compound & case & method & remark & result \\
\hline
aluminum nitride & Ti$_{\mathrm{Al}}$, neutral defect, S = 1/2, concentration 1 × 10²⁰ cm⁻³, directionally averaged & PBEsol (partly with r²SCAN force constants) + T-matrix and Boltzmann transport & the same calculation in r2SCAN missed its lab check; leaves out scattering by the defect's spin or reorientation; the force constants are rough; sensitive to a small gap between the defect's levels & reduction of the lattice thermal conductivity at 300 K 54 %; added thermal resistivity at 300 K 3.8 m K/kW \\
NH2 adsorbed on Ru(0001) precovered with 1.3 PhEt per nm² & 1.59 nm² cell, PhEt: ethylbenzene & optB88-vdW//rev-vdW-DF2 & the same calculation in rev-vdW-DF2 missed its lab check on clean surfaces & formation energy (against NH3(g) and H2(g)) -0.57 eV \\
alpha-quartz silica & N$_{\mathrm{O}}$–P$_{\mathrm{Si}}$ pair, charge 0, C1 symmetry, local vibrational mode: the 2nd highest of 3, mostly of atoms other than the defect's N and P, in a phonon gap & r2SCAN & - & share of the mode's kinetic energy (on an O 1.58 Å from the defect's P) 0.40; share of the mode's kinetic energy (on an O 1.57 Å from the defect's P, the higher in share of 2 such) 0.13; share of the mode's kinetic energy (on an O 1.57 Å from the defect's P, the lower in share of 2 such) 0.11; share of the mode's kinetic energy (on the defect's P) 0.09 \\
the sublimation Hf2(dmap)2(OiPr)6(s) → Hf2(dmap)2(OiPr)6(g) & molecular crystal, space group P-1, 2 formula units per primitive cell, hypothetical packing copied from the Zr analogue, an ordered model of a disordered crystal & rev-vdW-DF2 & this method missed its lab check on differences between like compounds; this functional's sublimation energies depend on the pseudopotentials & static sublimation energy (no vibrations) 164.0 kJ/mol; sublimation enthalpy at 298 K (estimated as the static energy minus 2RT) 159.0 kJ/mol; energy to separate the crystal into unrelaxed molecules 170.9 kJ/mol; energy change of a free molecule on relaxing from its shape in the crystal -6.9 kJ/mol \\
GaF$_3$(01$\bar{1}$2) at its fivefold site & reaction Ga(acac)* + F* + Hacac(g) → Ga(acac)2* + HF(g) at a top Ga atom (originally bonded to 5 F), lateral cell area of 2.01 nm² & RPBE//r²SCAN+rVV10 & not checked against measurements; a state may be metastable & reaction energy of the ligand's uptake 1.90 eV \\
fluorinated (10$\bar{1}$0) facet of wurtzite-phase ZnO carrying 11.9 F per square nanometre & reaction Zn(CH3)* + F* + CH4(g) → Zn(CH3)2* + HF(g) at a top Zn atom (originally bonded to 4 F and 1 O), lateral cell area of 1.34 nm² & r²SCAN+rVV10 & not checked against measurements; a state may be metastable; the surface is metastable, as it has a lower form & reaction energy of the ligand's uptake 1.95 eV \\
InGaZnO$_4$ in a low-density amorphous state at 4.75 g/cm³ & O atom (bonded to 2 In and 2 Zn; 3.22 Å from the defect) at an O vacancy holding two H (charge 0; as two H on metals; the missing O was bonded to 2 In, 1 Ga and 1 Zn; nearest metals Zn at 2.0 Å, Ga at 2.4 Å, In at 2.5 Å, In at 2.5 Å and Ga at 3.3 Å) & r2SCAN & such values missed their lab check; a learned potential made the glass & quadrupole coupling C_Q of ¹⁷O 2.46 MHz; field-gradient asymmetry η 0.61 \\
wet-etch step in which aqueous OH⁻ breaks the In-O bond of the In$_2$O$_3$ cluster model InF$_2$(H$_2$O)-OIn(OH)$_2$(H$_2$O) & hydrolysis in 1 M etchant with 3 extra explicit solvent waters & ωB97M-V/SMD//B3LYP-D4 & this method missed its lab check; includes the metal's uptake of water; the metal may hold too few waters; forms with a further bridge, which can be much lower, were left out & Gibbs energy of the reactant complex relative to the separated reactants (25 °C) -97.4 kJ/mol; Gibbs energy of the transition state relative to the separated reactants (In-O breaks, 25 °C) -53.2 kJ/mol; Gibbs energy of the product complex relative to the separated reactants (25 °C) -61.1 kJ/mol \\
monoclinic hafnium oxide & Ta$_{\mathrm{i}}$, charge -2, spin 1/2, about C1 symmetry, nucleus: Hf with 7 O at 2.03 to 2.28 Å, 4.32 Å from the atom with the most spin & PBEsol on HSE06 geometries & this charge is never the stable one & net spin on the atom (in its Voronoi cell) 0.001 electrons \\
beta-silicon nitride & Re$_{\mathrm{Si}}$, total magnetic moment 2 μB for q = -5 and 1 μB for q = -6 & r2SCAN & an unsure charge correction; this method missed its lab check & transition level above valence band (-5/-6) 4.87 eV; transition level below conduction band (-5/-6) 0.12 eV \\
interstitial Co in amorphous SiO$_2$ & q = -1, E$_F$ = E$_g$/2 above the VBM, average of the lowest-energy sites of all cells & r²SCAN+rVV10 on r²SCAN geometries & not checked against measurements; a learned potential made the glass & solution energy (against bulk Co) 4.88 eV; solution energy (against a free Co atom) -0.02 eV \\
Nb(100) & - & RPBE & - & work function 3.39 eV \\